Relaxed structures from a DFT study of these cases:
- an O vacancy with added F near the interface of amorphous ZrO2 on amorphous Al2O3
- an O vacancy near the interface of amorphous ZrO2 on amorphous Al2O3

They can include metastable forms and reference structures, such as a clean host or a free molecule. Learned potentials proposed many of the starting structures, and made any amorphous part.

A periodic cell (Al52FO157Zr40, charge +3), relaxed in r2SCAN:
250
Lattice="11 0 0 0 11 0 0 0 23.5601" pbc="T T T"
O 0.707 4.511 0.12
Zr 0.014 6.542 0.192
Zr 1.097 9.475 0.319
Zr 4.608 2.238 0.438
O 2.306 0.14 0.533
O 9.602 3.088 0.509
O 3.828 5.369 0.512
O 6.971 7.174 0.55
Zr 8.103 1.796 0.803
O 9.897 8.195 0.994
Zr 7.931 8.868 1.006
Zr 4.405 9.999 1.063
O 1.38 7.635 1.449
O 8.512 10.913 1.383
O 4.303 7.745 1.461
O 0.83 1.919 1.638
O 7.441 4.922 1.593
O 6.228 9.777 1.77
Zr 5.39 5.743 1.915
O 4.319 1.024 2.005
O 4.989 3.631 2.047
Zr 10.978 3.773 2.148
O 10.178 5.763 2.09
O 0.58 9.952 2.271
O 6.955 1.614 2.592
O 3.194 9.816 2.723
Zr 2.006 0.585 2.76
Zr 10.623 8.165 2.927
O 1.648 4.286 2.994
O 8.461 8.945 3.094
Zr 2.959 7.867 3.28
Zr 8.334 5.323 3.373
O 3.937 6.091 3.391
O 6.667 6.655 3.389
Zr 7.399 10.754 3.369
Zr 5.184 2.324 3.602
O 9.52 3.565 3.618
O 1.182 7.052 3.943
O 3.276 1.575 4.112
O 6.975 3.913 4.229
O 9.003 0.656 4.286
O 9.42 6.964 4.336
O 0.972 0.725 4.506
Zr 2.698 4.85 4.548
O 6.084 9.586 4.484
O 4.432 3.832 4.742
O 10.965 9.038 4.826
Zr 7.473 7.925 4.885
Zr 8.35 2.486 5.054
O 6.468 1.478 5.207
O 3.43 8.295 5.219
Zr 10.393 10.804 5.54
O 1.728 3.34 5.615
O 7.546 5.979 5.748
Zr 0.076 7.126 5.761
O 8.568 9.483 5.782
Zr 2.382 1.411 5.968
Zr 5.875 4.702 5.987
O 1.662 5.834 6.068
Zr 4.803 9.437 6.152
O 4.21 0.414 6.309
O 10.061 1.973 6.309
O 10.191 5.372 6.451
O 4.207 5.854 6.46
O 7.707 3.481 6.74
O 6.455 8.272 6.656
O 1.438 10.809 6.798
O 4.885 3.208 7.208
Zr 0.691 4.106 7.193
Zr 5.836 1.369 7.415
O 0.996 8.038 7.353
Zr 2.897 6.896 7.517
Zr 8.442 5.292 7.604
O 10.045 10.409 7.601
O 7.853 0.716 7.661
Zr 7.898 9.48 7.685
O 1.606 2.332 7.93
O 6.378 5.315 8.026
O 8.916 7.469 7.952
O 3.67 8.765 7.967
O 5.864 10.303 7.969
Zr 9.59 1.549 8.265
Zr 0.895 9.846 8.379
O 9.994 3.723 8.451
O 1.529 5.474 8.479
O 4.026 0.976 8.942
Zr 5.055 4.189 9.007
O 6.202 2.433 9.233
O 3.909 6.2 9.419
O 0.09 0.695 9.541
Zr 4.37 10.007 9.528
O 8.546 5.533 9.675
O 8.668 9.457 9.692
Zr 2.266 1.739 9.788
O 3.185 3.696 9.776
O 2.238 10.4 9.912
Zr 9.388 7.367 9.978
O 1.639 7.667 10.081
O 0.345 8.373 10.095
O 5.979 8.462 10.109
O 8.986 2.109 10.152
Zr 2.036 5.323 10.409
O 0.848 3.672 10.639
Zr 9.613 4.005 10.64
O 5.806 10.908 10.81
Zr 4.78 7.146 11.036
Zr 5.65 1.88 11.095
O 5.579 4.114 11.062
O 10.678 5.997 11.092
Zr 7.376 9.67 11.248
O 3.737 8.86 11.315
Zr 10.218 0.862 11.462
O 3.728 1.687 11.465
O 8.479 7.842 11.668
O 1.32 1.429 11.807
Zr 1.668 9.037 11.762
O 8.242 0.387 11.995
O 3.165 6.13 12.03
O 8.295 4.409 12.2
O 10.223 2.732 12.299
Al 6.576 4.725 12.328
O 6.282 6.488 12.259
O 10.991 10.099 12.291
Al 0.932 3.176 12.382
Al 2.793 1.27 12.925
O 6.498 2.174 12.937
Al 10.786 6.267 12.87
O 1.111 7.487 13.038
O 0.758 4.806 13.206
Al 7.598 7.338 13.18
O 6.99 9.088 13.199
O 2.174 10.467 13.401
Al 8.149 1.375 13.549
O 2.282 2.931 13.56
O 9.143 6.308 13.717
Al 2.743 6.612 13.734
O 4.295 0.64 13.802
O 9.848 0.751 13.885
O 6.652 4.594 14.1
O 3.548 8.206 14.113
Al 0.34 10.715 14.07
Al 8.443 4.558 14.19
Al 5.652 1.559 14.385
Al 3.644 10.03 14.447
O 8.685 2.831 14.506
O 4.397 5.845 14.584
O 7.039 0.482 14.727
Al 1.565 4.105 14.842
O 6.767 7.298 14.927
Al 6.865 9.708 14.851
O 0.904 1.22 15.06
Al 10.265 2.147 15.11
Al 4.896 7.518 15.144
O 1.997 5.859 15.226
Al 5.396 4.59 15.313
O 5.192 9.455 15.444
O 10.871 9.639 15.367
O 10.875 3.871 15.505
O 5.224 2.773 15.608
O 8.242 9.183 15.835
O 8.463 5.229 15.99
O 3.112 10.832 15.951
Al 8.182 7.3 16.099
Al 2.217 1.367 16.217
O 2.419 3.219 16.184
O 9.968 7.099 16.405
O 9.691 1.246 16.525
Al 10.304 5.234 16.633
Al 9.261 10.478 16.566
Al 10.939 8.51 16.661
O 4.144 7.289 16.814
Al 2.474 6.157 16.934
O 5.838 4.927 17.044
Al 4.309 10.314 17.214
Al 5.543 2.343 17.37
F 1.582 8.054 17.361
O 7.266 2.878 17.52
Al 7.621 4.694 17.488
O 0.812 5.669 17.532
O 5.38 0.651 17.602
O 7.291 7.151 17.645
O 7.997 0.04 17.782
Al 8.546 1.708 17.754
O 10.32 9.725 17.805
O 2.525 1.529 17.923
Al 2.584 3.352 17.988
Al 5.527 7.562 17.965
O 9.669 4.444 18.137
O 3.237 5.113 18.115
O 5.444 9.275 18.161
O 2.902 10.076 18.38
O 4.452 3.11 18.586
Al 4.948 4.91 18.671
Al 6.752 10.328 18.795
Al 2.105 8.729 19.022
O 1.167 3.559 19.086
Al 0.187 5.071 19.197
O 7.604 5.129 19.223
O 9.148 2.09 19.328
O 5.266 6.553 19.341
Al 7.974 7.02 19.411
Al 10.633 10.415 19.423
Al 2.64 0.537 19.458
O 9.697 6.925 19.644
O 7.593 8.922 19.591
O 0.813 0.662 19.707
Al 8.823 3.877 19.78
O 0.613 9.002 19.85
O 6.645 0.463 20.248
O 1.097 6.273 20.208
O 3.038 7.922 20.201
Al 0.92 2.349 20.371
O 2.688 2.034 20.463
O 5.307 4.42 20.462
Al 3.927 3.223 20.64
Al 10.945 7.562 20.64
O 9.398 10.802 20.577
Al 8.222 1.294 20.698
O 10.284 4.243 20.73
O 3.697 10.649 20.745
O 7.817 3.06 21.035
Al 2.663 6.314 21.049
Al 5.742 6.08 21.147
O 7.237 7.024 21.109
Al 7.215 8.767 21.301
Al 5.24 0.308 21.445
O 2.933 4.546 21.373
Al 3.958 8.91 21.393
O 5.023 2.227 21.623
O 5.636 9.406 21.666
Al 6.361 3.456 21.845
O 4.358 6.957 21.916
O 0.404 2.402 22.089
O 0.081 8.081 22.33
Al 9.453 10.637 22.335
O 8.391 1.023 22.479
Al 10.323 3.856 22.546
O 6.416 5.077 22.539
O 8.328 9.29 22.564
O 1.998 6.402 22.756
O 9.387 5.503 22.928
O 0.011 10.955 23.048
O 3.126 8.897 23.057
O 5.059 0.342 23.232
Al 2.479 4.547 23.154
O 2.734 2.771 23.442
Al 1.24 1.527 23.465
O 6.543 2.721 23.515
Al 7.73 5.678 23.535
Al 3.49 7.094 23.547

A periodic cell (Al52FO157Zr40, charge +2, net moment 1 μB), relaxed in r2SCAN:
250
Lattice="11 0 0 0 11 0 0 0 23.5601" pbc="T T T"
O 0.686 4.5 0.143
Al 3.252 7.13 0.104
Zr 0.002 6.549 0.17
Zr 4.602 2.244 0.431
Zr 1.082 9.46 0.383
O 9.592 3.086 0.513
O 7.069 7.225 0.545
O 2.285 0.138 0.588
O 3.709 5.401 0.553
Zr 8.11 1.785 0.831
O 10.072 8.283 1.044
Zr 8.014 8.904 1.048
Zr 4.456 9.978 1.063
O 1.645 7.543 1.277
O 4.352 7.766 1.433
O 8.582 10.928 1.425
O 7.421 4.948 1.608
O 0.826 1.928 1.669
O 6.295 9.81 1.76
Zr 5.332 5.78 1.885
O 4.329 1.057 2.001
O 4.98 3.658 2.014
O 10.191 5.853 2.114
Zr 10.979 3.787 2.157
O 0.738 9.798 2.396
O 6.955 1.603 2.612
O 3.314 9.857 2.744
Zr 2.062 0.582 2.772
O 1.606 4.306 3.053
Zr 10.615 8.047 3.05
O 8.475 8.919 3.115
Zr 2.946 7.915 3.268
Zr 8.272 5.318 3.402
O 3.914 6.129 3.38
O 6.623 6.67 3.394
Zr 7.411 10.759 3.444
Zr 5.173 2.37 3.591
O 9.476 3.576 3.58
O 1.219 7.048 3.914
O 3.292 1.574 4.125
O 9.051 0.708 4.241
O 6.931 3.903 4.235
O 9.363 6.941 4.402
O 0.976 0.725 4.49
O 6.04 9.554 4.468
Zr 2.637 4.973 4.591
O 4.386 3.893 4.704
Zr 7.431 7.925 4.882
Zr 8.344 2.49 5.041
O 10.89 8.954 4.957
O 6.471 1.433 5.181
O 3.411 8.343 5.203
Zr 10.409 10.809 5.529
O 1.782 3.374 5.631
O 7.488 5.966 5.737
O 8.473 9.62 5.676
Zr 2.353 1.408 5.975
Zr 5.798 4.735 5.986
Zr 10.852 7.122 6.041
O 1.54 5.895 6.137
Zr 4.765 9.44 6.151
O 4.168 0.414 6.311
O 10.05 1.984 6.304
O 10.128 5.153 6.298
O 4.117 5.876 6.458
O 7.658 3.439 6.739
O 6.479 8.301 6.678
O 1.347 10.841 6.799
O 4.834 3.234 7.202
Zr 0.685 4.09 7.178
Zr 5.784 1.412 7.404
O 1.048 8.084 7.418
Zr 8.445 5.228 7.559
Zr 2.828 6.912 7.613
Zr 7.826 9.658 7.594
O 9.964 10.439 7.589
O 7.811 0.781 7.65
O 9.327 7.311 7.681
O 1.577 2.319 7.926
O 6.373 5.31 8.005
O 3.729 8.745 7.975
O 5.836 10.354 7.955
Zr 9.573 1.589 8.263
Zr 0.8 9.862 8.438
O 9.978 3.727 8.451
O 1.507 5.429 8.508
O 4.007 0.986 8.932
Zr 5.057 4.205 9.023
O 6.18 2.435 9.226
O 3.992 6.13 9.448
O 0.042 0.72 9.538
O 8.469 9.31 9.527
Zr 4.343 10.009 9.538
O 8.562 5.573 9.608
Zr 2.261 1.756 9.782
O 3.187 3.669 9.783
Zr 9.455 7.418 9.899
O 2.219 10.411 9.883
O 1.995 7.495 10.075
O 5.891 8.477 10.142
O 0.1 8.658 10.084
O 8.955 2.14 10.151
Zr 2.056 5.321 10.441
O 0.817 3.687 10.638
Zr 9.604 4.039 10.625
O 5.807 10.914 10.784
Zr 5.639 1.88 11.096
O 5.581 4.093 11.076
O 10.678 6.034 11.075
Zr 4.721 7.16 11.078
Zr 7.349 9.638 11.212
O 3.685 8.894 11.361
Zr 10.207 0.873 11.468
O 3.722 1.659 11.466
O 8.499 7.848 11.617
Zr 1.567 8.993 11.602
O 1.309 1.438 11.782
O 8.238 0.353 11.965
O 3.199 6.061 12.093
O 8.287 4.435 12.185
O 6.275 6.504 12.248
O 10.202 2.738 12.299
Al 6.569 4.746 12.322
O 10.964 10.117 12.301
Al 0.912 3.176 12.375
Al 2.77 1.24 12.915
O 6.497 2.145 12.937
Al 10.784 6.278 12.851
O 1.119 7.48 13.014
Al 7.621 7.343 13.142
O 0.74 4.806 13.197
O 6.99 9.079 13.176
O 2.148 10.467 13.383
Al 8.137 1.352 13.538
O 2.256 2.914 13.556
O 9.143 6.316 13.705
Al 2.715 6.631 13.74
O 4.282 0.629 13.805
O 9.835 0.748 13.884
O 6.651 4.598 14.09
O 3.547 8.193 14.138
Al 0.341 10.697 14.054
Al 8.443 4.554 14.176
Al 5.644 1.537 14.387
Al 3.607 10.017 14.425
O 8.669 2.824 14.495
O 4.4 5.841 14.629
O 7.034 0.456 14.719
Al 1.557 4.095 14.833
Al 6.858 9.677 14.841
O 6.769 7.315 14.922
O 0.884 1.209 15.072
Al 10.249 2.135 15.106
O 1.988 5.852 15.223
Al 4.892 7.512 15.162
Al 5.407 4.586 15.316
O 10.856 9.636 15.367
O 10.864 3.862 15.495
O 5.185 9.452 15.453
O 5.226 2.773 15.597
O 8.239 9.177 15.837
O 3.094 10.813 15.942
O 8.46 5.224 15.985
Al 8.174 7.298 16.105
Al 2.21 1.353 16.214
O 2.412 3.211 16.181
O 9.964 7.092 16.412
O 9.668 1.241 16.527
Al 10.303 5.225 16.625
Al 9.26 10.47 16.56
Al 10.936 8.505 16.659
O 4.141 7.295 16.839
Al 2.48 6.142 16.929
O 5.848 4.912 17.053
Al 4.323 10.302 17.185
Al 5.537 2.347 17.36
F 1.574 8.038 17.355
O 7.264 2.864 17.513
Al 7.633 4.672 17.485
O 0.819 5.637 17.516
O 5.36 0.663 17.558
O 7.285 7.157 17.657
O 7.998 0.015 17.802
Al 8.53 1.687 17.765
O 10.321 9.722 17.804
O 2.534 1.523 17.919
Al 2.587 3.343 17.985
Al 5.523 7.569 17.987
O 9.671 4.433 18.133
O 3.251 5.099 18.11
O 5.461 9.285 18.171
O 2.913 10.063 18.364
O 4.464 3.107 18.607
Al 4.967 4.911 18.686
Al 6.781 10.29 18.837
Al 2.117 8.717 19.013
O 1.175 3.539 19.093
Al 0.198 5.049 19.186
O 7.604 5.113 19.216
O 9.123 2.092 19.336
O 5.269 6.554 19.362
Al 7.954 6.996 19.435
Al 10.645 10.407 19.423
Al 2.663 0.516 19.45
O 7.59 8.891 19.647
O 0.831 0.649 19.708
O 9.68 6.916 19.651
Al 8.828 3.878 19.79
O 0.622 8.992 19.839
O 1.116 6.279 20.142
O 3.054 7.916 20.186
O 6.652 0.451 20.261
Al 0.952 2.328 20.383
O 2.714 2.01 20.463
O 5.331 4.424 20.484
Al 3.952 3.207 20.624
Al 10.952 7.546 20.619
O 9.413 10.81 20.576
Al 8.221 1.298 20.72
O 10.291 4.254 20.733
O 3.716 10.623 20.736
Al 2.672 6.303 21.026
O 7.838 3.077 21.075
O 7.221 6.984 21.145
Al 5.691 6.087 21.209
O 2.946 4.524 21.349
Al 7.22 8.727 21.363
Al 3.955 8.872 21.426
Al 5.241 0.289 21.452
O 5.043 2.221 21.62
O 5.639 9.383 21.707
Al 6.367 3.463 21.872
O 4.296 6.954 21.957
O 0.404 2.397 22.092
O 0.04 8.065 22.309
Al 9.476 10.636 22.331
O 8.396 1.007 22.495
Al 10.313 3.846 22.551
O 6.359 5.079 22.611
O 8.368 9.283 22.582
O 1.915 6.345 22.663
O 9.377 5.494 22.937
Al 2.45 4.538 23.129
O 3.078 8.922 23.053
O 0.019 10.956 23.074
O 5.044 0.344 23.23
O 2.72 2.763 23.433
Al 1.226 1.52 23.493
O 6.551 2.703 23.526
Al 7.723 5.687 23.552

A periodic cell (Al52FO157Zr40, charge +1), relaxed in r2SCAN:
250
Lattice="11 0 0 0 11 0 0 0 23.5601" pbc="T T T"
Al 7.716 5.74 0.045
O 0.664 4.549 0.125
Zr 10.995 6.603 0.13
Al 3.265 7.159 0.052
Zr 1.082 9.507 0.349
Zr 4.554 2.255 0.412
O 9.552 3.142 0.527
O 3.696 5.427 0.517
O 2.264 0.198 0.569
O 7.045 7.267 0.597
Zr 8.089 1.808 0.809
O 10.043 8.341 0.972
Zr 7.991 8.969 0.988
Zr 4.443 10.007 1.046
O 1.602 7.579 1.288
O 4.326 7.786 1.414
O 8.563 10.969 1.443
O 7.401 4.969 1.634
O 0.786 1.973 1.662
O 6.28 9.849 1.737
Zr 5.314 5.797 1.867
O 4.327 1.063 1.991
O 4.939 3.679 2.021
O 10.19 5.922 2.099
Zr 10.961 3.851 2.151
O 0.689 9.847 2.35
O 6.945 1.631 2.606
O 3.258 9.869 2.694
Zr 2.028 0.615 2.752
O 1.603 4.351 3.022
Zr 10.541 8.11 2.975
O 8.473 8.932 3.067
Zr 2.915 7.925 3.217
Zr 8.243 5.351 3.425
O 3.887 6.14 3.357
O 6.589 6.693 3.396
Zr 7.409 10.784 3.44
Zr 5.17 2.38 3.577
O 9.486 3.648 3.616
O 1.156 7.064 3.952
O 3.263 1.619 4.091
O 9.051 0.754 4.2
O 6.908 3.923 4.231
O 9.367 6.976 4.385
O 6.019 9.567 4.426
O 0.955 0.758 4.465
Zr 2.665 4.934 4.574
O 4.383 3.883 4.742
Zr 7.421 7.951 4.855
O 10.881 9.025 4.88
Zr 8.317 2.514 5.03
O 3.371 8.395 5.114
O 6.469 1.449 5.165
Zr 10.373 10.855 5.509
O 1.695 3.384 5.583
O 8.417 9.679 5.633
O 7.493 5.98 5.717
Zr 0.085 7.156 5.824
Zr 2.341 1.427 5.952
Zr 5.796 4.741 6.026
Zr 4.743 9.425 6.112
O 4.164 0.4 6.245
O 1.672 5.868 6.158
O 10.028 1.981 6.302
O 10.195 5.391 6.427
O 4.186 5.928 6.505
O 6.439 8.278 6.616
O 7.717 3.499 6.717
O 1.332 10.862 6.757
O 4.841 3.221 7.227
Zr 0.697 4.128 7.196
Zr 5.761 1.361 7.423
O 1.021 8.022 7.43
Zr 8.426 5.33 7.545
O 9.935 10.422 7.542
O 7.783 0.77 7.65
Zr 7.844 9.555 7.599
Zr 2.875 6.856 7.743
O 8.961 7.556 7.821
O 1.636 2.379 7.876
O 5.832 10.297 7.923
O 6.38 5.256 8.033
O 3.722 8.717 7.967
Zr 9.5 1.612 8.248
O 9.932 3.75 8.398
Zr 0.763 9.856 8.381
O 1.535 5.386 8.576
O 3.989 0.94 8.81
Zr 5.064 4.154 9.072
O 6.172 2.374 9.244
O 0.043 0.749 9.417
O 4.1 6.026 9.458
Zr 4.367 10.003 9.522
O 8.557 5.625 9.586
O 8.467 9.504 9.612
Zr 2.321 1.746 9.706
O 2.219 10.369 9.805
O 3.139 3.658 9.899
Zr 9.431 7.557 9.882
O 0.05 8.793 10.055
O 9.008 2.178 10.221
O 5.855 8.451 10.181
O 2.249 7.377 10.258
Zr 9.558 4.143 10.53
Zr 2.001 5.342 10.563
O 0.611 3.669 10.678
O 5.895 10.944 10.668
O 10.639 6.089 11
O 5.678 4.018 11.111
Zr 4.544 7.201 11.082
Zr 5.742 1.867 11.182
Zr 7.314 9.639 11.253
Zr 10.26 0.779 11.364
O 3.817 1.565 11.387
O 3.718 9.048 11.422
Zr 1.599 9.027 11.475
O 1.39 1.404 11.594
O 8.456 7.839 11.609
O 8.348 0.286 12.106
O 8.372 4.352 12.222
Al 0.85 3.048 12.343
Al 6.628 4.756 12.342
O 3.24 5.96 12.253
O 6.216 6.483 12.274
O 10.956 10.176 12.37
Al 2.808 1.205 12.821
O 10.35 2.221 12.783
Al 10.691 6.287 12.777
O 1.031 7.489 12.876
O 6.554 2.051 13.028
O 0.667 4.785 13.052
Al 7.584 7.324 13.139
O 6.969 9.058 13.207
O 2.208 10.457 13.3
O 2.238 2.885 13.445
Al 2.487 6.778 13.645
Al 8.173 1.169 13.692
O 9.108 6.309 13.695
O 4.306 0.633 13.764
O 6.697 4.562 14.106
O 3.582 8.117 14.131
Al 0.4 10.558 14.122
Al 8.514 4.45 14.237
Al 3.613 10.024 14.399
Al 5.65 1.482 14.455
O 9.602 0.258 14.596
O 8.632 2.683 14.575
Al 1.477 4.135 14.661
O 6.973 0.366 14.835
O 6.789 7.324 14.95
Al 6.885 9.589 14.892
O 0.889 1.137 15.005
Al 10.271 2.075 15.107
O 4.438 5.701 15.098
O 1.975 5.863 15.099
O 0.491 9.186 15.144
Al 4.957 7.514 15.165
O 10.753 3.915 15.307
O 5.173 9.428 15.444
Al 5.599 4.461 15.452
O 5.283 2.696 15.713
O 8.32 9.143 15.856
O 3.185 10.922 15.916
O 2.249 3.263 16.021
O 8.457 5.203 15.991
Al 8.242 7.279 16.133
Al 2.213 1.419 16.168
Al 9.23 10.681 16.394
Al 3.183 5.925 16.458
O 10.021 7.027 16.486
Al 10.31 5.159 16.618
Al 0.023 8.467 16.587
O 9.908 1.468 16.745
O 4.234 7.373 16.85
O 5.954 4.884 17.151
Al 4.341 10.287 17.172
F 1.52 7.917 17.45
Al 5.609 2.301 17.504
O 0.847 5.196 17.503
O 10.397 9.854 17.542
O 7.327 2.868 17.587
Al 7.716 4.679 17.577
O 5.426 0.598 17.674
O 7.327 7.134 17.68
O 8.061 0.131 17.76
Al 2.016 3.659 17.789
O 2.474 1.747 17.876
Al 8.665 1.799 17.861
O 3.36 4.947 17.917
Al 5.58 7.563 18.025
O 9.546 4.444 18.153
O 5.479 9.273 18.157
O 2.886 10.116 18.295
Al 5.036 4.835 18.744
Al 6.759 10.399 18.742
O 4.73 3.041 18.828
Al 2.096 8.726 18.923
Al 10.611 10.442 19.25
Al 2.647 0.602 19.349
O 1.002 3.541 19.256
Al 0.071 5.083 19.256
O 7.553 5.15 19.316
O 5.21 6.538 19.363
Al 7.968 7.029 19.449
O 9.159 2.163 19.473
O 0.821 0.643 19.641
O 9.696 6.898 19.623
O 7.594 8.955 19.579
O 0.558 9.019 19.701
Al 8.738 3.916 19.907
O 1.1 6.308 20.101
O 2.997 7.98 20.178
O 6.653 0.476 20.262
Al 0.931 2.256 20.422
O 2.682 1.997 20.492
O 9.42 10.818 20.494
Al 3.933 3.202 20.559
O 5.293 4.497 20.61
Al 10.963 7.604 20.561
Al 8.194 1.323 20.747
O 3.713 10.663 20.665
O 10.158 4.406 20.819
Al 2.654 6.337 20.985
O 7.752 3.082 21.139
O 7.194 7.074 21.129
Al 5.683 6.149 21.232
O 2.904 4.549 21.304
Al 7.193 8.826 21.287
Al 5.206 0.341 21.418
Al 3.92 8.94 21.383
O 4.99 2.256 21.655
O 5.609 9.427 21.689
Al 6.289 3.532 21.91
O 4.271 7.011 21.944
O 0.341 2.434 22.097
Al 9.513 10.633 22.237
O 0.05 8.126 22.253
O 8.435 1.005 22.492
O 8.352 9.326 22.527
Al 10.274 3.902 22.569
O 1.903 6.39 22.637
O 6.361 5.155 22.663
O 9.352 5.569 22.989
O 3.06 8.967 23.039
O 0.022 10.985 23.031
Al 2.429 4.572 23.081
O 5.008 0.364 23.206
O 2.676 2.805 23.43
Al 1.194 1.571 23.487
O 6.507 2.732 23.55
